{"compound": "ordered MgI1.25Br0.75", "space_group": "Cm", "system": "2D sheet, 2-layer", "method": "PBE+D3(BJ)", "CBM depth below vacuum [eV]": 2.69}
{"compound": "ScIrAs", "space_group": "P-62m", "system": "sulfur-on-arsenic substitution (SAs) (next to 6 Ir and 3 Sc), S doping level: 11.1%", "method": "r2SCAN+rVV10", "average DOS within approximately ±0.4 eV of the Fermi level [states/eV per atom]": 0.373}
{"compound": "CoNiGeSi", "space_group": "Pmm2", "method": "DFT (r2SCAN)", "average DOS within approximately ±0.2 eV of the Fermi level [states/eV per atom]": 0.520, "avg. Fermi velocity v_F [10⁵ m/s]": 3.147}
{"compound": "WC-type molybdenum monophosphide", "system": "(11-20) surface, film thickness 4.8 Å", "method": "DFT (PBE)", "E_vac − E_F [eV]": 4.74}
{"compound": "gamma-indium(II) selenide", "method": "r2SCAN+D3(BJ)", "lattice parameter a [Å]": 4.021, "lattice parameter c [Å]": 25.42, "experimental value": "a = 4 Å (rhombohedral, X-ray diffraction)"}
{"compound": "TiWAl6", "space_group": "P4/mmm", "system": "niobium-on-titanium substitution (NbTi), on 1 of 4 sublattice sites", "method": "DFT (PBE)", "ΔE_sub [eV]": -0.01}
{"compound": "graphite (C)", "space_group": "P63/mmc", "system": "neutral C interstitial, 48-atom cell, from the pure elements", "method": "DFT-LDA", "remark": "doubtful: it includes the strain energy of another functional's geometry", "E_f [eV]": 7.07}
{"compound": "InGa3Al2P2As4", "space_group": "P1", "method": "DFT (PBEsol)", "mean atomic volume [A^3/atom]": 22.7}